## scandium hafnium nitride (Sc3Hf4N8) (space group C2/m)
isotropic Eliashberg theory in r2SCAN results
T_c (isotropic Migdal–Eliashberg): 0.0 K

## HfGeTe3 (space group Pnma)
r²SCAN results
electron-phonon coupling strength calculated with r2SCAN for 0.05 added electrons per atom: 0.57
Allen-Dynes logarithmic average frequency ω_ln for n-type doping of 0.05 carriers per atom, calculated with r2SCAN: 6.7 meV
anisotropic T_c at a doping of 0.05 electrons per atom (r2SCAN): 1.5 K
T_c at 0.05 e/atom electron doping (r2SCAN): 1.3 K

## AlSiTe (space group R-3m)
r2SCAN+rVV10 results
K_0: 34 GPa

## Ba2Ag2Sn (space group Immm)
r²SCAN results
ρ_calc: 6.51 g/cc
decomposition energy ΔE_d (compound minus competing phases): 24 meV per atom
cohesive energy (E_coh): 3.10 eV atom⁻¹
density of states at the Fermi level: 0.17 per eV per atom